We ran ωB97M-V/SMD//B3LYP-D4 on the first saddle point on the aqueous acid-hydrolysis path with H3O⁺ for Ge-O bond cleavage in the GeO2 model cluster Ge(OH)3-OGe(OH)3 (no further explicit waters, etchant at 1 mol/L, associative path; at this point: Ge-O forms and H transfer) and found that its Ge-O Wiberg bond order (bond to the leaving group) is 0.52, its intrinsic atomic orbital charge on the central Ge is 1.80 e, its intrinsic atomic orbital charge on the leaving O is -0.75 e and its Ge-O Wiberg bond order (forming bond) is 0.17.
We ran ωB97M-V/SMD//B3LYP-D4 on the fourth transition state in the aqueous cleavage of the Ge-O bond of Ge(OH)3-OGe(OH)3 (a cluster model of GeO2) by acid hydrolysis with H3O⁺ (4 further explicit waters, etchant at 1 mol/L, associative path; at this point: Ge-O breaks) and found that its Ge-O Wiberg bond order (bond to the leaving group) is 0.17, its intrinsic atomic orbital charge on the central Ge is 1.77 e and its intrinsic atomic orbital charge on the leaving O is -0.83 e.
We ran ωB97M-V/SMD//B3LYP-D4 on the intermediate in the aqueous cleavage of the Ge-O bond of Ge(OGeH3)2(OH)-OGeH3 (a cluster model of GeO2) by OH⁻ (3 further explicit waters, etchant at 1 mol/L, associative path; at this point: adduct) and found that its Ge-O Wiberg bond order (bond to the leaving group) is 0.67, its intrinsic atomic orbital charge on the central Ge is 1.68 e and its intrinsic atomic orbital charge on the leaving O is -0.93 e.